Calculated properties

formula; symmetry; case; theory; result
rhombohedral CsGdS2; #166; neutral gadolinium interstitial, 28-atom cell; r²SCAN; "calculated largest gap near E_F 1.742 eV; calculated occupied-unoccupied gap 0.195 eV"
cubic ScCoPtGa; #216; (110) surface plane, 4.3 Å film; GGA-PBEsol; magnetic moment 0.00 μ_B/atom
monoclinic SrCuInSe3; #11; -; GGA-PBEsol; bulk modulus K 48 GPa
Fe2GaAl; P4/mmm; -; GGA-PBEsol; "cell parameter a 4.017 Å; lattice parameter c 2.862 Å"